Ca4Mg4Si3Ge in I4mm was studied in r2SCAN0, where its calculated band gap E_g equals 1.3 eV. tetragonal PdIr in I4₁/amd, #141 (on the lattice of IrNi) was studied in r2SCAN-L, where its calculated band gap E_g equals 0.0 eV. Within HSE06+D3(BJ), C18H12N6NiS4 in P-1 (at 4 GPa) is found to have a calculated band gap E_g of 1.9 eV. orthorhombic ScGeNO₂ in Imma, #74 was studied in HSE06, where its calculated band gap E_g equals 2.5 eV. Within HSE06, monoclinic Hg₃SeTe₂ in C2, #5 is found to have a calculated band gap E_g of 0.8 eV. tetragonal GaCuCl₄ in I4̄, #82 was studied in r2SCANh, where its calculated band gap E_g equals 3.4 eV. orthorhombic Ag₂BaSiS₃Se in Cmc2₁, #36 was studied in HSE06, where its calculated band gap E_g equals 1.8 eV. Within TASK, In2Zn2O5 in P-3m1 is found to have a calculated band gap E_g of 2.3 eV. Experimentally, In2Zn2O5 (phase not stated) has a band gap of 2.9 eV (3.6e+20 carriers per cm³). Within HSE06+D3(BJ), anorpiment (As2S3) in P-1 is found to have a calculated band gap E_g of 2.7 eV. When As2S3 (amorphous) is measured, the optical gap is 2.34 eV (optical absorption). tetragonal CuFe in P4/mmm, #123 was studied in HSE06, where its calculated band gap E_g equals 0.0 eV. tetragonal AuCuK₂Br₆ in I4/mmm, #139 was studied in PBEsol, where its calculated band gap E_g equals 0.3 eV. Within HSE06, PdPt3In4 in Im-3m (+1.5% uniaxial strain along [110], other dimensions held) is found to have a calculated band gap E_g of 0.0 eV. Within PBEsol, hexagonal Gd₂O₃ in P6₃/mmc, #194 is found to have a calculated band gap E_g of 2.1 eV. When Gd2O3 (Ia-3) is measured, the band gap is 5.3 eV (approximate). hexagonal Laves phase Co₃Mn₂Ge in P6₃/mmc, #194 was studied in WC, where its calculated band gap E_g equals 0.0 eV. Within HSE06, hexagonal Al₃Pd₂ in P6₃/mmc, #194 is found to have a calculated band gap E_g of 0.0 eV. tetragonal Al₂CuPSe₂ in I4̄m2, #119 (on the lattice of CuAl2PTe2) was studied in HSE06, where its calculated band gap E_g equals 1.7 eV. trigonal NbTaZnPb₃O₉ in P3m1, #156 was studied in DD-PBE0 (remark: doubtful: the step to a band edge, which was taken from another method's bands, may not hold here), where its calculated band gap E_g equals 4.4 eV. Within HSE12, orthorhombic Zn₄IrMn in Immm, #71 (remark: not the ground state) is found to have a calculated band gap E_g of 0.0 eV. Within HLE16, monoclinic C₆H₁₄Se₅ in C2, #5 (at 3 GPa) is found to have a calculated band gap E_g of 3.5 eV. Within revTPSS, tetragonal Sn₃AuBa in I4mm, #107 (-3% biaxial strain in the (001) plane, other dimensions held) is found to have a calculated band gap E_g of 0.0 eV. Within HSE06+D3, orthorhombic CO₂ in Pbcn, #60 (at 0.5 GPa) is found to have a calculated band gap E_g of 8.4 eV. tetragonal CrLaCl₂F₄ in I4/mmm, #139 (spins alternating (001) planes) was studied in HSE06, where its calculated band gap E_g equals 4.2 eV. Within evGW0@r2SCAN, tetragonal Cd₃Be₂SSe₄ in I4̄m2, #119 (-3% biaxial strain in the (001) plane) is found to have a calculated band gap E_g of 2.0 eV. rhombohedral KNCO in R3m, #160 was studied in HSE06, where its calculated band gap E_g equals 5.8 eV. monoclinic PNO₂F₆ in C2/m, #12 (at 1 GPa) was studied in LDA, where its calculated band gap E_g equals 3.4 eV. rhombohedral YCsS₂ in R3̄m, #166 was studied in LAK, where its calculated band gap E_g equals 2.7 eV. Within LDA, Ta8BP3 in P422 is found to have a calculated band gap E_g of 0.0 eV. Within PBEsol+DMFT, tetragonal Ni₂FeTi in I4/mmm, #139 (on the lattice of TiFePt2) is found to have a calculated band gap E_g of 0.0 eV. tetragonal Pb₄Fe in P4/mcc, #124 was studied in LDA, where its calculated band gap E_g equals 0.0 eV. trigonal Al₃ScB₂N₆ in P3m1, #156 (at 10 GPa) was studied in PBEsol, where its calculated band gap E_g equals 2.1 eV. Within HSEsol, Ti2Mo5Co in Pmmm is found to have a calculated band gap E_g of 0.0 eV. Within HSE06, tetragonal Ni₄Nb₂TaHfSi₈ in I4mm, #107 (spins ferromagnetic) is found to have a calculated band gap E_g of 0.0 eV.